First-principles data

With PBEsol on r2SCAN+rVV10 geometries, we obtain for the short-circuited W(110)/Pca2_1-ZrO₂(001)/W(110) heterostructure (8 cation planes thick, bcc W strained to fit the film, abrupt single-domain model, polarization counted from cubic fluorite, with 1/2 O removed for each outermost cation at its top interface) (remark: not checked against measurements) a difference between the polarities in the two interfaces' mean electron barrier (polarized up minus down) of -0.18 eV and an energy difference between the polarities (polarized up minus down) of 0.19 J/m².
With PBEsol on r2SCAN+rVV10 geometries, we obtain for tetragonal (P4mm) PbZr₀.₅Ti₀.₅O₃(001) sandwiched between short-circuited Ni(001) electrodes (16 cation planes thick, ending in (Zr,Ti)O2 below and PbO above, ordered alloy, fcc Ni strained to fit the film, single domain) (remark: not checked against measurements; an interface reacted; carriers spilled into the film in r2SCAN+rVV10, so barriers and fields reflect a pinned band edge, not the interface) a difference between the polarities in the two interfaces' mean electron barrier (polarized up minus down) of 0.70 eV.
Calculations on a shorted capacitor of wurtzite Al0.67Sc0.33N (0001) between Mo(110) electrodes (8 cation planes thick, ordered alloy with zigzag chains of the rarer cation, bcc Mo strained to fit the film, abrupt single-domain model, with Pt in place of the metal of the electrode's first plane at its top interface) with r2SCAN+rVV10 (remark: not checked against measurements; an electrode reconstructed) yield a difference between the polarities in the two interfaces' mean electron barrier (polarized up minus down) of -0.29 eV, an energy difference between the polarities (polarized up minus down) of -1.47 J/m² and a voltage on the top electrode that makes both polarities equally stable (to first order) of 0.69 V.
With TASK on r2SCAN+rVV10 geometries, we obtain for a shorted capacitor of polar (Pca21) Hf0.5Zr0.5O2 (001) between N-ended TiN(111) electrodes (8 cation planes thick, ordered alloy, rock-salt TiN strained to fit the film, abrupt single-domain model, polarization counted from cubic fluorite, with 1/2 O added and 1/2 H added for each outermost cation at its top interface) (remark: not checked against measurements; an electrode reconstructed) a difference between the polarities in the two interfaces' mean electron barrier (polarized up minus down) of -1.68 eV.
Calculations on a shorted capacitor of polar (Pca21) Hf0.5Zr0.5O2 (001) between Mo(110) electrodes (8 cation planes thick, ordered alloy, bcc Mo strained to fit the film, abrupt single-domain model, polarization counted from cubic fluorite, with Hf in place of all the outermost cations at its top interface) with LDA on r2SCAN+rVV10 geometries (remark: not checked against measurements) yield a difference between the polarities in the two interfaces' mean electron barrier (polarized up minus down) of -0.03 eV and an energy difference between the polarities (polarized up minus down) of -0.01 J/m².
Calculations on the short-circuited W(110)/Pca2_1-Hf₀.₅Zr₀.₅O₂(001)/W(110) heterostructure (8 cation monolayers, chemically ordered alloy, epitaxially strained bcc W, ideal abrupt monodomain, nonpolar reference cubic fluorite, Ru substituted for the electrode metal in the plane next to the film at the top interface) with r2SCAN+rVV10 (remark: not checked against measurements; an electrode reconstructed) yield a difference between the polarities in the two interfaces' mean electron barrier (polarized up minus down) of 0.05 eV, an energy difference between the polarities (polarized up minus down) of -0.57 J/m² and a voltage on the top electrode that makes both polarities equally stable (to first order) of 0.48 V.
With PBEsol on r2SCAN+rVV10 geometries, we obtain for the short-circuited Ru(0001)/Pca2_1-HfO₂(111)/Ru(0001) heterostructure (6 cation planes thick, hcp Ru strained to fit the film, abrupt single-domain model, polarization counted from cubic fluorite, with 1 O added for each outermost cation at its top interface) (remark: not checked against measurements) a difference between the polarities in the two interfaces' mean electron barrier (polarized up minus down) of -0.04 eV and an energy difference between the polarities (polarized up minus down) of -0.48 J/m².
With LDA on r2SCAN+rVV10 geometries, we obtain for a ferroelectric o-phase (Pca21) HfO₂ (001) layer between two grounded Ti-terminated TiN (111) contacts (8 cation planes thick, rock-salt TiN strained to fit the film, abrupt single-domain model, polarization counted from cubic fluorite, with 1/2 O removed for each outermost cation at its top interface) (remark: not checked against measurements; electrons in the film probably pin an interface's barrier) a difference between the polarities in the two interfaces' mean electron barrier (polarized up minus down) of -0.43 eV.